Si2O3Cl2 (R-3), start: r²SCAN; G₀W₀@r2SCAN; smallest direct energy gap from single-shot GW with r²SCAN orbitals and eigenvalues 9.64 eV; energy difference between the lowest direct and fundamental quasiparticle gaps (G₀W₀, r²SCAN starting point) 0.12 eV
ilmenite-type cadmium metatitanate; HSE06; magnetic moment 0.00 μB/atom